Simulation summary

Calculations on an H atom (no metal; nearest O at 2.10 and 2.52 Å) with the most spin in its sphere at interstitial H (charge 0; as unbonded H; nearest metals Zn at 2.3 Å, Ga at 2.5 Å, Zn at 2.7 Å, Ga at 2.7 Å and In at 2.7 Å) in amorphous In-Ga-Zn oxide (In:Ga:Zn = 1:2:1) with r2SCAN (remark: a learned potential made the glass; this form is never the stable one in HSE06) yield a ¹H a_iso of 1257 MHz, a ¹H HFCC (smallest-magnitude principal component) of 1251 MHz, a ¹H HFCC (intermediate-magnitude principal component) of 1258 MHz and a principal ¹H hyperfine coupling constant of greatest magnitude of 1261 MHz.
Calculations on an H that isn't a hydroxyl's at an O vacancy holding one H (charge 0; with one electron trapped on metals) in a-InGaO (In:Ga = 1:2) with HSE06 on r²SCAN geometries (remark: not checked against measurements; a learned potential made the glass; such forms are almost never the stable ones; some sites may ionize in a larger cell) yield an average isotropic ¹H hyperfine coupling constant over 7 sites of 69 MHz, a lowest isotropic hyperfine constant of ¹H across 7 sites of 7 MHz, an A_iso(¹H) (maximum of 7 sites) of 162 MHz and a SD (1σ) of ¹H a_iso over 7 sites of 62 MHz.